Q: What does TASK on r²SCAN geometries give for Si (Fd-3m) with Cd on 0.781% of the Si sites (3.9×10²⁰ cm⁻³) (periodic array of neutral dopants, at the undoped r2SCAN lattice, no spin-orbit coupling) (remark: not checked against measurements; its carriers are neither clearly free nor bound)?
A: The magnetic moment per dopant is 1.71 μB, the magnetic moment on Cd is 0.16 μB and the magnetic moment on Cd's neighbors is 0.32 μB.

Task: estimate the r²SCAN on HSE06 geometries result for Zr on Hf's site next to interstitial O in monoclinic HfO2 (P21/c) (charge -1, spin 1/2, about C1 symmetry, nucleus: Zr with 8 O at 2.06 to 2.38 Å, part of the defect, 2.35 Å from the atom with the most spin) (remark: this charge is never the stable one; the isotropic part is numerically unsure by about 3 MHz; the isotropic part lacks core polarization; in a test radical the isotropic part was over 25% off the all-electron value).
Answer: isotropic ⁹¹Zr hyperfine coupling a 4.51 MHz

Task: estimate the harmonic transition-state theory on optB88-vdW//rev-vdW-DF2 result for the reaction Mo(CO)6* → Mo(CO)5* + CO* on Mo(321) precovered with 10.8 O per nm² (1.67 nm² cell) (remark: the same calculation in rev-vdW-DF2 missed its lab check on clean surfaces' barriers; the layer rearranges into a higher form than its reference, and a lower one may exist; any barrier to entering the layer is left out; may be too fast, as any rise to the separated fragments isn't counted).
Answer: log10 of the reaction probability per collision from the gas (300 °C, if the layer doesn't block it) -7.2

Task: estimate the r²SCAN result for an In atom (bonded to 4 O; to 5 O without the defect; 2.49 Å from the defect) at interstitial H (charge +1; as a hydroxyl; nearest metals In at 2.5 Å, Ga at 2.6 Å, Zn at 2.6 Å, In at 2.6 Å and In at 2.7 Å) in In-Ga-Zn oxide (amorphous, 3:1:1 metal atomic ratio) (remark: such values missed their lab check, which had only other elements; a learned potential made the glass).
Answer: quadrupole coupling C_Q of ¹¹⁵In -330 MHz and field-gradient asymmetry η 0.56

Task: estimate the optB86b-vdW on r²SCAN geometries result for a substitutional Sc impurity at the Os site in AlOs (Pm$\bar{3}$m, cubic) (chemical potentials bounded by the elemental phases or spontaneous vacancy formation, competing compounds not considered) (remark: not checked against measurements).
Answer: solution energy (Os-rich, Sc from bulk Sc) 0.02 eV and solution energy (Al-rich, Sc from bulk Sc) -0.72 eV

Q: What does r²SCAN+rVV10 give for the reaction Ga(C2H5)3(g) → Ga(C2H5)2* + C2H5* (dissociative adsorption) at neighbouring atoms of two dimers in one row (bare Si and bare Si) on otherwise H-covered Si(001)-2×1 (2.36 nm² cell) (remark: this method missed its lab check on barriers; no saddle was found; the barrier from the intact adsorbed state is unknown)?
A: The activation barrier (from the start of the path) is 0.00 eV.

Task: estimate the ωB97M-V//r²SCAN+rVV10 result for the reaction O-SnCl* + Sb(SiMe3)3 → O-Sn(Sb(SiMe3)2)* + SiMe3Cl (ligand swap with a co-reactant; following O-H* + SnCl2 → O-SnCl* + HCl; the grafted Sn is bonded to one O and one OH of the surface) on hydroxylated (101) surface of α-cristobalite SiO$_2$, 4.9 OH nm⁻², all single silanols (surface cell area 1.63 nm²) (remark: not checked against measurements).
Answer: activation barrier (from the adsorbed state) 1.34 eV, transition-state energy (relative to the separated reactants) 0.17 eV and reverse barrier (from the adsorbed products) 0.86 eV

Task: estimate the r²SCAN on HSE06 geometries result for a Ge–vacancy defect pair (Ge$_{Y}$–Vac$_{Y}$) in cubic yttrium oxide (charge -1, spin 1/2, on the Y site with 6 O at a mean 2.28 Å and the Y site with 6 O at a mean 2.28 Å, about C1 symmetry, nucleus: Y with 6 O at 2.20 to 2.50 Å, 2.22 Å from the atom with the most spin) (remark: this charge is never the stable one; the isotropic part lacks core polarization).
Answer: isotropic ⁸⁹Y hyperfine coupling a 8.68 MHz and axial ⁸⁹Y hyperfine coupling b (A∥ = a + 2b) -0.20 MHz

Task: estimate the rev-vdW-DF2 result for interstitial Si in the subsurface of Al-terminated θ-CuAl$_2$(001) (Si in its lowest-energy position at 2.15–5 Å depth, 1.4 atoms nm⁻²) (remark: metastable, as a structure with a displaced host atom lies lower).
Answer: largest displacement of a host atom 0.79 Å and strain energy of the host lattice 1.87 eV

Task: estimate the r²SCAN+rVV10 result for a shorted MIM capacitor with a wurtzite Al$_{0.67}$Sc$_{0.33}$N(0001) dielectric and Mo(110) electrodes (8 cation planes thick, ordered alloy with zigzag chains of the rarer cation, bcc Mo strained to fit the film, single domain, with Ga in place of all the outermost cations at its top interface, polarized toward the top interface) (remark: not checked against measurements).
Answer: out-of-plane zero-field polarization of the structure in the film's middle (counted from the layered hexagonal structure) 111.2 μC/cm², electric displacement field in the film's middle 114.4 μC/cm², out-of-plane strain in the film's middle (relative to the bulk at the same in-plane lattice) 0.6 % and mean out-of-plane polar cation-anion offset in the bulk 0.50 Å

Q: What does DD-RSH-CAM give for interstitial Mn in zinc-blende ZnS (F-43m) (remark: a lower state may be missing; less sure for a partly filled d or f shell; this method missed its lab check)?
A: The transition level above valence band (+2/+1) is 3.31 eV and the transition level below conduction band (+2/+1) is 0.79 eV.

Q: What does r²SCAN give for I migration by the interstitial mechanism in TiSi2 (Cmcm) (at rest I takes a site of Si and pushes that atom out, at the highest saddle for diffusion in three dimensions, I next to 2 Ti and 5 Si, host Si displaced off the lattice sites) (remark: rough, from a coarse k-mesh)?
A: The relaxation volume is 49.9 Å³.

Q: What does HSE give for a substitutional Al impurity at the C site in 4H-silicon carbide (k-type C site, M = 1 μB (q = +2), M = 2 μB (q = +1), metastable structure at q = +1) (remark: the same atoms are lower as another defect; the spin is unsure; a lower electronic state was found; the carrier changes its orbital on the way; such barriers missed their lab check, and real ones can be far lower)?
A: The Marcus capture barrier (electron capture at charge +2) is 0.43 eV and the Marcus capture barrier (hole capture at charge +1) is 0.01 eV.

Task: estimate the HISS result for C on O's site in monoclinic ZrO2 (P21/c) (on the O site with 3 Zr neighbours at a mean 2.09 Å, net spin 1 μB at charge +5 and 0 μB at charge +4, in a metastable form at charge +4) (remark: it has rearranged away from the named sites; one charge is never the lowest (negative U); such values missed their lab check).
Answer: vertical emission energy if radiative (electron capture at charge +5) 1.01 eV and vertical photoionization energy (electron release from charge +4) 4.78 eV

Task: estimate the GGA-PBEsol result for layered hexagonal (held flat) ZnS with Mg on 33.3% of the cation sites (stress-free, one quasi-random Zn32Mg16S48 cell) (remark: not checked against measurements).
Answer: energy relative to the wurtzite phase 235.3 meV per formula unit

Task: estimate the LAK on r²SCAN geometries result for an O atom (bonded to 3 Ga at 1.85 to 1.96 Å) (the lower in coupling of 2 such) in amorphous oxide of In and Ga in the atomic ratio 1:2 (defect-free quenched configuration #4) (remark: such values missed their lab check; a learned potential made the glass).
Answer: quadrupole coupling C_Q of ¹⁷O 5.03 MHz

Task: estimate the r²SCAN result for an O atom (bonded to 4 In; 2.98 Å from the defect) at interstitial H (charge -1; as H on metal; nearest metals In at 1.9 Å, In at 2.0 Å, Zn at 2.9 Å, In at 3.1 Å and In at 3.1 Å) in amorphous oxide of In and Zn in the atomic ratio 2:1 (remark: not checked against measurements; a learned potential made the glass; usually not the lowest form at this charge; without the cell's charged background, about 0.2 eV higher per unit of positive charge; with the core hole its sign may differ).
Answer: initial-state O 1s binding-energy shift (relative to its element's mean in the defect-free film) 0.07 eV and initial-state O 1s binding-energy shift (relative to the same atom without the defect) -0.20 eV

Task: estimate the transition-state theory on rev-vdW-DF2//r²SCAN+rVV10 result for the etch step (*Ge)(*GeH)2GeH + H2(g) → (*GeH)2GeH2 + *GeH (H2 breaking the Ge-Ge back bond) on Ge(110), with one H on each top Ge atom (1.36 nm² cell) (remark: r2SCAN+rVV10 missed its lab check on barriers).
Answer: log10 of the rate of crossing the barrier in s⁻¹ (from the gas at 1 Torr, per free site, 25 °C) -33.9, log10 of the rate of crossing the barrier in s⁻¹ (from the gas at 1 Torr, per free site, 250 °C) -17.2 and log10 of the rate of crossing the barrier in s⁻¹ (from the gas at 1 Torr, per free site, 600 °C) -8.3

Task: estimate the r²SCAN+rVV10 result for the reaction OH* + H2O2 → OOH* + H2O (surface group's replacement) on hydroxylated α-Al$_2$O$_3$(0001) surface bearing 15.3 bridging OH per nm² (1.37 nm² surface cell).
Answer: zero-point correction to the activation barrier (from the adsorbed state) -0.07 eV, zero-point correction to the transition-state energy (relative to the separated reactants) -0.03 eV and zero-point correction to the adsorption energy before reaction 0.04 eV

Task: estimate the B3LYP-D4/C-PCM result for the second saddle point along the reaction coordinate for Si–O cleavage by OH⁻ in water (SiO$_2$ modeled as a Si(OH)F$_2$-OSiH$_3$ cluster) (6 further explicit waters, etchant at 1 mol/L, associative path; at this point: 3 H transfers).
Answer: Si-O distance (bond to the leaving group) 1.656 Å and magnitude of the imaginary frequency 925 cm-1

Q: What does r²SCAN give for P hopping between interstitial positions in dinickel silicide (Pnma, orthorhombic) (ground state P on a Si site with the Si kicked out, highest saddle point for migration along [010], P coordinated by 5 Ni and 2 Si, host Ni displaced from lattice sites)?
A: The Bader charge of P is -0.79 e and the Bader volume of P is 13.0 Å³.

Task: estimate the PBE0-D3(BJ)/SMD//B3LYP-D4 result for borosilicate glass B-O scission by H$_2$PO$_4$⁻ (aqueous, cluster model BF$_2$-OSi(OH)$_3$) (extra explicit waters: 3, etchant: 1 M, mechanism: associative) (remark: this method missed its lab check; no saddle was found, so a constrained structure stands in for it).
Answer: Gibbs energy of the first transition state relative to the separated reactants (B-O forms, 25 °C) 4.3 kJ/mol and Gibbs energy of the second transition state relative to the separated reactants (B-O breaks and 2 H transfers, 25 °C) 10.0 kJ/mol

Q: What does r²SCAN molecular dynamics give for the recoil ejection of Br from the surface of amorphous InGaZnO$_4$ loaded with 0.9 nm⁻² HBr, starting from the bare surface (outermost Br atom with 2 Br-Zn bonds to the surface, recoil along the outward surface normal, 1.16 nm² cell, 0 K) (remark: not checked against measurements; a learned potential made the glass)?
A: The outward kinetic energy left to the Br once it has escaped (estimated after a recoil of 6.345 eV) is 1.99 eV.

Task: estimate the r²SCAN result for a B–vacancy defect pair (B$_{Al}$–Vac$_{N}$) in 2H-aluminum nitride (charge +1, Cs symmetry, local vibrational mode: the 2nd highest of 2) (remark: may lie within the host's longitudinal optical band).
Answer: isotope shift of the harmonic wavenumber (¹⁰B in place of ¹¹B at the defect's B) 27.6 cm-1

Task: estimate the r²SCAN result for an O atom (bonded to 1 In and 2 Ga; 3.58 Å from the defect) at interstitial H (charge -1; as H on metal; nearest metals Ga at 1.6 Å, Ga at 2.7 Å, Zn at 2.7 Å, Zn at 3.0 Å and Zn at 3.3 Å) in In-Ga-Zn oxide (amorphous, 1:2:1 metal atomic ratio) (remark: not checked against measurements; a learned potential made the glass; usually not the lowest form at this charge; without the cell's charged background, about 0.2 eV higher per unit of positive charge; with the core hole its sign may differ).
Answer: initial-state O 1s binding-energy shift (relative to its element's mean in the defect-free film) -0.59 eV and initial-state O 1s binding-energy shift (relative to the same atom without the defect) -0.42 eV

Q: What does DFT-LDA give for layered hexagonal Al$_{0.67}$Sc$_{0.33}$N co-doped with 4.17 cat% Zn and 4.17 cat% Si, held flat (zero stress, one Al$_{28}$Sc$_{16}$Si$_2$Zn$_2$N$_{48}$ special quasirandom structure (SQS)) (remark: not checked against measurements)?
A: The lattice constant a is 3.408 Å and the lattice constant c is 4.230 Å.

Task: estimate the r²SCAN-D4//ωB97X-D3(BJ) result for the initial complex of TiH$_3$Br with SiH$_4$ on the gas-phase ligand-exchange pathway to TiH$_4$ + SiH$_3$Br (spin singlet) (remark: not checked against measurements).
Answer: enthalpy at 298 K relative to the separated reactants -43.6 kJ/mol

Task: estimate the HSE result for a Zr–F defect pair (Zr$_{In}$–F$_{i}$) in bixbyite indium oxide (Ia$\bar{3}$, cubic) (charge +1, spin 1/2, on the In site with 6 O at a mean 2.19 Å, about C1 symmetry, nucleus: F with 1 Zr at 2.09 Å, 1 In at 2.17 Å and 1 O at 2.23 Å, part of the defect, 2.23 Å from the atom with the most spin) (remark: a lower, rearranged state exists; in a test radical the isotropic part was over 25% off the all-electron value).
Answer: principal ¹⁹F hyperfine value (smallest in size) 2.99 MHz, principal ¹⁹F hyperfine value (middle in size) 6.38 MHz, principal ¹⁹F hyperfine value (largest in size) 431 MHz and core-polarization part of the isotropic ¹⁹F hyperfine coupling -99.1 MHz

Task: estimate the r²SCAN on HSE06 geometries result for a substitutional Co impurity at the Sn site in rutile tin dioxide (P4$_2$/mnm, tetragonal) (charge +1, spin 1, about C2v symmetry, nucleus: Sn with 6 O at 2.04 to 2.13 Å, 3.58 Å from the atom with the most spin, mean of 2 alike) (remark: the ground state is unsure).
Answer: net spin on the atom (in its Voronoi cell) -0.001 electrons

Task: estimate the GGA-PBEsol result for perovskite-phase GdScO$_3$ ((110) film, -2% biaxial epitaxial strain, Pnma) (remark: not checked against measurements; 4f levels left out).
Answer: calculated band gap 4.36 eV

Q: What does binary-encounter-Bethe (BEB) theory on G0W0 levels//ωB97X-D3(BJ) give for gaseous ReOF3 (name: trifluorooxorhenium) (remark: not checked against measurements)?
A: The peak total electron-impact ionization cross section is 9.43 Å² and the electron energy at the peak of the ionization cross section is 107 eV.

Task: estimate the harmonic transition-state theory on r²SCAN+rVV10//rev-vdW-DF2 result for the reaction AlH* → Al* + H* on Al-terminated D023-ZrAl3(110) (remark: the same calculation in rev-vdW-DF2 missed its lab check on barriers).
Answer: log10 of the forward rate constant in s⁻¹ (200 °C) 7.6, log10 of the forward rate constant in s⁻¹ (300 °C) 8.5, log10 of the forward rate constant in s⁻¹ (400 °C) 9.2 and log10 of the backward rate constant in s⁻¹ (300 °C, per site at unit coverages) 7.1